Calculations on gaseous CHFI (name: fluoroiodomethyl radical) with ωB97X-D3(BJ) yield a R_C–H of 1.086 Å, a R_C–F of 1.333 Å, a R_C–I of 2.054 Å, a θ_F-C-H of 114 °, a θ_F-C-I of 116 ° and a θ_H-C-I of 118 °.
Calculations on the gas-phase abstraction Rh(acac)3 + OH → Rh(CH3C(O)CHC(CH2)O)(acac)2 + H2O (acac: acetylacetonate) with ωB97X-D3(BJ) yield a d(C-H) for the reacting bond of reactant 1 of 1.10 Å, a Mayer bond order of the reacting C-H bond in the first reactant of 0.96, a Hirshfeld charge of Rh in the first reactant of 0.56 e and a partial charge on the reacting carbon atom of the first reactant (Hirshfeld) of -0.11 e.
With ωB97X-D3(BJ), we obtain for the transition state of the gas-phase abstraction Ni(acac)2 + OH → Ni(CH3C(O)CHC(CH2)O)(acac) + H2O (quartet path; acac: acetylacetonate) a breaking carbon–hydrogen bond distance of 1.29 Å, a C-H Mayer bond order (breaking bond) of 0.60, an incipient O–H bond distance of 1.39 Å and a MBO of the forming O–H bond of 0.32.
Calculations on the [CH3C(O)OH···Si(O)(OSiH3)3]‡ transition state on the gas-phase pathway to CH2C(O)OH + Si(OH)(OSiH3)3 (doublet path; second reactant: a molecular model of a non-bridging oxygen, which is an Si-O radical; surface modeled: silica) with ωB97X-D3(BJ) yield a breaking carbon–hydrogen bond distance of 1.21 Å, a C-H Mayer bond order (breaking bond) of 0.69, an incipient O–H bond distance of 1.33 Å and a MBO of the forming O–H bond of 0.30.
With ωB97X-D3(BJ), we obtain for the gas-phase reaction Si(OCH3)3(CH2CH2CH3) + Si(O)(OSiH3)3 → Si(OCH3)3(CH2CHCH3) + Si(OH)(OSiH3)3 (second reactant: a molecular model of a non-bridging oxygen, which is an Si-O radical; surface modeled: silica) a d(C-H) for the reacting bond of reactant 1 of 1.10 Å, a Mayer bond order of the reacting C-H bond in the first reactant of 0.95 and a partial charge on the reacting carbon atom of the first reactant (Hirshfeld) of -0.07 e.
Calculations on the oxidative addition RhCl(CO)(g) + CH4(g) → RhH(CH3)Cl(CO)(g) with ωB97X-D3(BJ) yield a product C-H distance for the bond that was broken of 2.50 Å, a Mayer bond order of the broken C-H bond in the product of 0.04, a newly formed Rh–C bond distance in the product of 2.01 Å, a Rh–C Mayer bond order in the product (new bond) of 1.08, a newly formed Rh–H bond distance in the product of 1.50 Å and a Rh–H Mayer bond order in the product (new bond) of 0.96.
With ωB97X-D3(BJ), we obtain for the transition state of the gas-phase abstraction Ru(CH2CHCHCH2)(PhEt) + CH3 → Ru(cyclo[C(CHCH3)CHCHCHCHCH])(CH2CHCHCH2) + CH4 (doublet path; PhEt: ethylbenzene) a breaking carbon–hydrogen bond distance of 1.30 Å, a C-H Mayer bond order (breaking bond) of 0.53, an incipient C–H bond distance of 1.40 Å and a MBO of the forming C–H bond of 0.52.
With ωB97X-D3(BJ), we obtain for the reactant complex of the gas-phase abstraction Cu(iPr-amd) + H → Cu(CH3CH(CH2)NC(CH3)NCH(CH3)CH3) + H2 (doublet; iPr-amd: N,N'-diisopropylacetamidinate) a r_C–H (bond cleaved in the reaction) of 1.10 Å, a Mayer bond order (MBO) of the C–H bond cleaved during the reaction of 0.96, an internuclear distance R(H–H) of the bond created by the reaction of 2.82 Å and a Mayer bond index for the H-H bond formed by the reaction of 0.00.
With ωB97X-D3(BJ), we obtain for the reactant complex of the gas-phase abstraction Ir(MeCp)(cod) + CH3 → Ir(cyclo[C(CH2)CHCHCHCH])(cod) + CH4 (doublet; cod: 1,5-cyclooctadiene) a r_C–H (bond cleaved in the reaction) of 1.10 Å, a Mayer bond order (MBO) of the C–H bond cleaved during the reaction of 0.95, a r(C–H) for the bond made in the reaction of 2.84 Å and a Mayer bond index of the C-H bond that the reaction creates of 0.03.
With ωB97X-D3(BJ), we obtain for the gas-phase abstraction Ru(EtCp)(dmpd) + H → Ru(cyclo[C(CHCH3)CHCHCHCH])(dmpd) + H2 (dmpd: 2,4-dimethylpentadienyl) a d(C-H) for the reacting bond of reactant 1 of 1.10 Å, a Mayer bond order of the reacting C-H bond in the first reactant of 0.94, a Hirshfeld charge of Ru in the first reactant of 0.34 e and a partial charge on the reacting carbon atom of the first reactant (Hirshfeld) of -0.07 e.
With ωB97X-D3(BJ), we obtain for the transition state of the gas-phase oxidative addition Ir(acac)(CO)2 + CH4 → IrH(acac)(CH3)(CO)2 (singlet path; acac: acetylacetonate) a breaking carbon–hydrogen bond distance of 1.44 Å, a C-H Mayer bond order (breaking bond) of 0.46, an incipient Ir–C bond distance of 2.24 Å, a MBO of the forming Ir–C bond of 0.53, an incipient Ir–H bond distance of 1.63 Å and a MBO of the forming Ir–H bond of 0.56.
Calculations on the gas-phase abstraction Ti(N(CH3)2)4 + H → Ti(CH3NCH2)(N(CH3)2)3 + H2 with ωB97X-D3(BJ) yield a d(C-H) for the reacting bond of reactant 1 of 1.11 Å, a Mayer bond order of the reacting C-H bond in the first reactant of 0.94, a Hirshfeld charge of Ti in the first reactant of 0.51 e and a partial charge on the reacting carbon atom of the first reactant (Hirshfeld) of -0.06 e.
With PBE0-D3(BJ), we obtain for gaseous SiH(CH3)3 a R(C-H) of 1.09 Å, a R(Si-C) of 1.87 Å and a R(Si-H) of 1.49 Å.
Calculations on the reactant complex of the gas-phase abstraction Ru(cymene)(chd) + H → Ru(cyclo[C(CH(CH3)2)CHCHC(CH2)CHCH])(chd) + H2 (doublet; chd: 1,3-cyclohexadiene, cymene: p-cymene) with ωB97X-D3(BJ) yield a r_C–H (bond cleaved in the reaction) of 1.10 Å, a Mayer bond order (MBO) of the C–H bond cleaved during the reaction of 0.96, an internuclear distance R(H–H) of the bond created by the reaction of 5.74 Å and a Mayer bond index for the H-H bond formed by the reaction of 0.00.
With ωB97X-D3(BJ), we obtain for the gas-phase abstraction SiH3N(CH3)2 + Cl → SiH3N(CH2)(CH3) + HCl a d(C-H) for the reacting bond of reactant 1 of 1.11 Å, a Mayer bond order of the reacting C-H bond in the first reactant of 0.96 and a partial charge on the reacting carbon atom of the first reactant (Hirshfeld) of -0.06 e.
With ωB97X-D3(BJ), we obtain for the transition state of the gas-phase abstraction Ru(PhEt)(chd) + OH → Ru(cyclo[C(CHCH3)CHCHCHCHCH])(chd) + H2O (doublet path; PhEt: ethylbenzene, chd: 1,3-cyclohexadiene) a breaking carbon–hydrogen bond distance of 1.41 Å, a C-H Mayer bond order (breaking bond) of 0.49, an incipient O–H bond distance of 1.24 Å and a MBO of the forming O–H bond of 0.45.